{"formula": "InGaAlSbP4", "sg": "Pm", "xc": "optPBE-vdW", "atomic volume [Å^3/atom]": 24.2}
{"formula": "MnIn2S2Se2", "sg": "P1", "xc": "r2SCAN", "atomic volume [Å^3/atom]": 26.8}